First-principles data

- MgZnS2 (space group No. 122): r2SCAN shear modulus 27 GPa, Young's modulus 71 GPa